DFT results

Q: What does r2SCAN meta-GGA give for Ba2Ir2Zn [No. 166]?
A: The density of states within about 0.2 eV of the Fermi level is 0.631 states/eV per atom.

Task: estimate the BEEF-vdW result for VO2(R) (+1% uniaxial strain parallel to [110]).
Answer: density of states within about 0.2 eV of the Fermi level 0.539 states/eV per atom, spin polarisation near the Fermi level 99.39 %, largest spin moment on one atom 1.087 μB, energy relative to the unstrained cell 1.158 meV/atom and uniaxial stress, positive in tension 4.015 GPa

Task: estimate the HSE06 hybrid DFT result for Ta2AuAl [No. 123].
Answer: density of states within about 0.2 eV of the Fermi level 0.448 states/eV per atom, mean Fermi velocity 4.659 10⁵ m/s, shear modulus (Hill average) 79.95 GPa, Young's modulus (Hill average) 210.0 GPa, elastic constant C11 355.1 GPa and elastic constant C12 82.79 GPa

Q: What does r²SCAN+SOC give for BaSrPdZn [No. 160] (in the BaSrPdAl lattice)?
A: The density of states within about 0.2 eV of the Fermi level is 0.661 states/eV per atom.